Computed values

crystal, case, method, energy relative to the R3m structure [meV/atom]
4H-SiC, started as P63mc (form 2), GGA-PBE, -0.06